{"formula": "diamond cubic Si", "sg": "Fd-3m", "case": "aluminum-oxygen pair (Al(Si)–O(i)), charge 0, spin 1/2, about Cs symmetry, nucleus: Si with 3 Si at 2.32 to 2.35 Å and 1 Al at 2.39 Å, 4.17 Å from the atom with the most spin, mean of 2 alike", "xc": "PBEsol on HSE06 geometries", "remark": "this charge is never the stable one; probably depends on the cell's size; sensitive to the k-mesh; the isotropic part lacks core polarization", "isotropic ²⁹Si hyperfine coupling a [MHz]": -3.47, "axial ²⁹Si hyperfine coupling b (A∥ = a + 2b) [MHz]": -2.92}
{"formula": "4H-SiC", "sg": "P6_3mc", "case": "carbon-vacancy pair (CSi–VSi), 4H polytype, charge -2, spin 1, on the hexagonal site of Si and the quasi-cubic site of Si, about C1 symmetry, nucleus: Si with 4 C at 1.87 to 1.91 Å, 1.89 Å from the atom with the most spin, mean of 2 alike", "xc": "r2SCAN on HSE06 geometries", "remark": "the isotropic part lacks core polarization", "isotropic ²⁹Si hyperfine coupling a [MHz]": 18.3, "axial ²⁹Si hyperfine coupling b (A∥ = a + 2b) [MHz]": 0.46}